Calculated properties

Crystal & Case & Functional & Remark & Adsorption energy, defined as E(adsorbate/surface) − E(surface) − E(free adsorbate) [eV] \\
\hline
Co(CO)3(NO) on clean Ru(0001) & coverage 0.99 × 10¹⁴ cm⁻², molecular state & vdW-DF2 & the same calculation in r2SCAN+rVV10 missed its lab check; partly dissociated, with a bond stretched by over 18% & -1.88 \\
SF4 adsorbed on hydroxylated α-quartz SiO2(0001) with 9.7 geminal OH groups per nm² & coverage 0.70 × 10¹⁴ cm⁻², molecular state & rev-vdW-DF2//r²SCAN+rVV10 & the same calculation in r2SCAN+rVV10 missed its lab check & -0.27 \\